Computed values

InAl2P2Sb in Imm2 was studied in DFT (r2SCAN), where its electron effective mass equals 0.34 m_e.
LiGaSe2 in P-4m2 was studied in DFT-PBEsol, where its electron effective mass equals 0.16 m_e.
K2HgBr2Cl2 in C2/m was studied in DFT (LDA), where its electron effective mass equals 0.34 m_e.
NaAgGa2S2Te2 in C2 was studied in DFT (r2SCAN), where its electron effective mass equals 0.18 m_e.
Within DFT (r2SCAN), Ge3S2Se in Cmcm is found to have an electron effective mass of 0.16 m_e.
ordered AlAs0.5P0.5 in C222 was studied in DFT (r2SCAN), where its electron effective mass equals 0.31 m_e.
YAlSi2O7 in C2 was studied in r2SCAN+rVV10, where its electron effective mass equals 0.52 m_e.
ordered Sc0.5In0.5N in R-3m was studied in revTPSS, where its electron effective mass equals 0.67 m_e.
AcZn2PAs3N in Cm was studied in DFT-PBEsol (remark: doubtful: the gap is so narrow that the bands may be inverted), where its electron effective mass equals 0.48 m_e.
Within DFT (r2SCAN), LaLuV2O8 in I-4m2 is found to have an electron effective mass of 1.23 m_e.
RbNaGe2H6 in Pm was studied in DFT (LDA), where its electron effective mass equals 0.40 m_e.
Within DFT (r2SCAN), CuYTe2 in R3m (remark: doubtful) is found to have an electron effective mass of 3.02 m_e.
Within MS-PBEl, Ag2ZnSiS4 in I-4 is found to have an electron effective mass of 0.22 m_e.
Rb2Pt in Fm-3m was studied in DFT (LDA), where its electron effective mass equals 0.51 m_e.
Within r2SCAN+D3(BJ)-ATM, Rb2P3N3 in Fmmm is found to have an electron effective mass of 0.24 m_e.
MgInAlSe3S in P1 was studied in DFT (r2SCAN), where its electron effective mass equals 0.25 m_e.